[r2SCAN+rVV10] pristine Ti(0001), surface Ti atom (bonded to H and 9 Ti, and to O of the adsorbate; level with the adsorbate-free surface's top heavy atom) beside reacted MeOH (split into CH3O (on Ti) and H (on Ti)), θ = 0.84 nm⁻² (remark: other products may be lower): bond length d(Ti-H) = 1.97 Å, shortest Ti-Ti bond distance = 2.81 Å, longest Ti–Ti bond length = 3.00 Å, bond length between surface Ti and adsorbate O = 2.10 Å
[r2SCAN+rVV10] clean (100) surface of TiN, surface Ti atom (bonded to H and 5 N; 0.1 Å above the adsorbate-free surface's top heavy atom; one of 2 alike) beside the adsorbed product of the step H2 → H* + H* (H2 dissociates at a bond to H), θ = 0.86 nm⁻² (remark: the product may have lower forms): bond length d(Ti-H) = 1.74 Å, minimum Ti–N bond length = 2.12 Å, longest Ti-N bond distance = 2.23 Å